Simulation summary

With r2SCAN+rVV10, we obtain for a free-standing (010) film of 6 cation layers cut from polar orthorhombic (Pca21) HfO2 (polar axis c, with 2 × (O replaced by 2 F) on each face per 26 Å² cell) (remark: not checked against measurements) an average Bader charge per cation in cation layer 1 from each surface, both sides averaged of 2.75 e, an average Bader charge per cation in cation layer 2 from each surface, both sides averaged of 2.67 e and an average Bader charge per cation in cation layer 3 from each surface, both sides averaged of 2.66 e.
Calculations on an M-phase (P21/c) ZrO₂ (110) film with 8 layers of metal ions and vacuum on both sides (exchange of one O for 2 Cl on both faces, 1 per face per 39 Å² cell) with r2SCAN+rVV10 (remark: not checked against measurements) yield an average Bader charge per cation in cation layer 1 from each surface, both sides averaged of 2.60 e, an average Bader charge per cation in cation layer 2 from each surface, both sides averaged of 2.66 e, an average Bader charge per cation in cation layer 3 from each surface, both sides averaged of 2.67 e and an average Bader charge per cation in cation layer 4 from each surface, both sides averaged of 2.67 e.
Calculations on a free-standing β-Ga₂O₃ (100) slab (C2/m phase) with 6 cation layers (indices based on a 12.2 × 3.0 × 5.8 Å unit cell, 2×1 supercell, coverage of 1 NH₃ per 35 Å² on each side) with r2SCAN+rVV10 (remark: not checked against measurements) yield an average Bader charge per cation in cation layer 1 from each surface, both sides averaged of 1.92 e, an average Bader charge per cation in cation layer 2 from each surface, both sides averaged of 1.96 e and an average Bader charge per cation in cation layer 3 from each surface, both sides averaged of 1.96 e.
With r2SCAN+rVV10, we obtain for the 4-cation-layer rutile (P42/mnm) GeO₂(110) slab in vacuum (2×1 cell, with 2 × (O replaced by 2 F) on each face per 36 Å² cell) (remark: not checked against measurements) an average Bader charge per cation in cation layer 1 from each surface, both sides averaged of 2.62 e and an average Bader charge per cation in cation layer 2 from each surface, both sides averaged of 2.59 e.
With r2SCAN+rVV10, we obtain for a vacuum-separated Hf₀.₅Zr₀.₅O₂ (110) slab containing 8 cation planes and constructed from the non-centrosymmetric orthorhombic structure (space group Pca2_1) (polarization along c, alternating Hf and Zr planes, 3 O per 37 Å² cell on each surface replaced by 2 F each) (remark: not checked against measurements; it may have no barrier to the lower form; only metastable) an average Bader charge per cation in cation layer 1 from each surface, both sides averaged of 2.73 e, an average Bader charge per cation in cation layer 2 from each surface, both sides averaged of 2.71 e, an average Bader charge per cation in cation layer 3 from each surface, both sides averaged of 2.69 e and an average Bader charge per cation in cation layer 4 from each surface, both sides averaged of 2.67 e.
With r2SCAN+rVV10, we obtain for a free-standing (01-11) film of 6 cation layers cut from hexagonal (P-3m1) La2O3 (indices based on a 3.9 × 3.9 × 6.1 Å unit cell, 2×1 supercell, coverage of 1 NH₃ per 55 Å² on each side) (remark: not checked against measurements) an average Bader charge per cation in cation layer 1 from each surface, both sides averaged of 2.10 e, an average Bader charge per cation in cation layer 2 from each surface, both sides averaged of 2.08 e and an average Bader charge per cation in cation layer 3 from each surface, both sides averaged of 2.08 e.
Calculations on a free-standing (100)-cut slab of Pbca TiO₂ (brookite) containing 6 layers of metal atoms (indexed in a 9.2 × 5.4 × 5.1 Å basis, double-sided HF adsorption, 1 per side per 28 Å² cell) with r2SCAN+rVV10 (remark: not checked against measurements) yield an average Bader charge per cation in cation layer 1 from each surface, both sides averaged of 2.31 e, an average Bader charge per cation in cation layer 2 from each surface, both sides averaged of 2.35 e and an average Bader charge per cation in cation layer 3 from each surface, both sides averaged of 2.35 e.
Calculations on the 5-cation-layer rutile (P42/mnm) SnO₂(100) slab in vacuum (nothing adsorbed on either face) with r2SCAN+rVV10 (remark: not checked against measurements) yield an average Bader charge per cation in cation layer 1 from each surface, both sides averaged of 2.45 e, an average Bader charge per cation in cation layer 2 from each surface, both sides averaged of 2.59 e and an average Bader charge per cation in cation layer 3 from each surface, both sides averaged of 2.60 e.
Calculations on a free-standing (001) film of 8 cation layers cut from θ (C2/m) Al2O3 (indexed on a 11.8 × 2.9 × 5.6 Å cell, bare) with r2SCAN+rVV10 (remark: not checked against measurements) yield an average Bader charge per cation in cation layer 1 from each surface, both sides averaged of 2.49 e, an average Bader charge per cation in cation layer 2 from each surface, both sides averaged of 2.50 e, an average Bader charge per cation in cation layer 3 from each surface, both sides averaged of 2.50 e and an average Bader charge per cation in cation layer 4 from each surface, both sides averaged of 2.50 e.
Calculations on an unsupported MgO(100) film (NaCl structure, Fm-3m, 8 cation layers) (2×2 cell of area 35 Å², 1 O added to each side in a peroxo configuration) with r2SCAN+rVV10 (remark: not checked against measurements) yield an average Bader charge per cation in cation layer 1 from each surface, both sides averaged of 1.68 e, an average Bader charge per cation in cation layer 2 from each surface, both sides averaged of 1.67 e, an average Bader charge per cation in cation layer 3 from each surface, both sides averaged of 1.67 e and an average Bader charge per cation in cation layer 4 from each surface, both sides averaged of 1.67 e.
With r2SCAN+rVV10, we obtain for a free-standing (0001) film of 10 cation layers cut from layered hexagonal (P63/mmc) ZnO (indexed on a 3.4 × 3.4 × 4.4 Å cell, bare) (remark: not checked against measurements) an average Bader charge per cation in cation layer 1 from each surface, both sides averaged of 1.27 e, an average Bader charge per cation in cation layer 2 from each surface, both sides averaged of 1.29 e, an average Bader charge per cation in cation layer 3 from each surface, both sides averaged of 1.29 e, an average Bader charge per cation in cation layer 4 from each surface, both sides averaged of 1.29 e and an average Bader charge per cation in cation layer 5 from each surface, both sides averaged of 1.29 e.